Simulation summary

With DFT-r2SCAN, we obtain for CoGe (cobalt monogermanide) (P-62m, #189) a volume per atom of 13.5 Å³ per atom.

Calculations on SrHo2Te3 (P-3m1, #164) with DFT-r2SCAN yield a volume per atom of 31.1 Å³ per atom.

With r2SCAN+rVV10, we obtain for InBi3 (P-3m1, #164) a volume per atom of 34.1 Å³ per atom.

With r2SCAN+rVV10, we obtain for CsI2Cl5 (P-1) a volume per atom of 33.0 Å³ per atom.